r2SCAN+U predicts that AgMoF8 [P21] has a mass per unit volume of 3.29 g cm⁻³ and a decomposition energy ΔEd (compound minus competing phases) of 39 meV atom⁻¹. r2SCAN+rVV10 predicts that Ca3AlP3 [Pnma] has a mass per unit volume of 2.53 g cm⁻³, a decomposition energy ΔEd (compound minus competing phases) of -30 meV atom⁻¹ and an E_coh of 4.29 eV per atom.